DFT results

1. As6 Ce2 Hf1 Sr3 in C2/m, monoclinic: r2SCAN+rVV10 electron density of states mass 15 m_e, effective density of conduction states at 300 K 1.4e+21 per cm³, distance to the next conduction band 0.00 eV, hole mass 0.91 m_e, hole density of states mass 1.5 m_e, effective density of valence states at 300 K 4.8e+19 per cm³
2. F11 Na1 Ni1 Zr2 in C2/m, monoclinic: r2SCAN+U net moment 0.00 μB per atom